Crystal & Symmetry & Functional & Result \\
\hline
Al3 Ni4 Sc2 & Cmce & DFT (r2SCAN) & ħω_p 3.52 eV; rms electron group velocity at E$_F$ 3.52 ×10⁵ m/s; ρλ 14.8 ×10⁻¹⁶ Ω m²; ω$_p$,min 2.95 eV; ω$_p$,max 4.14 eV; ρ$_{0λ}$ along the best axis 11.2 ×10⁻¹⁶ Ω m² \\
Ag1 Al2 Pd1 & P4/mmm & DFT (r2SCAN) & mean atomic volume 15.1 Å³/atom \\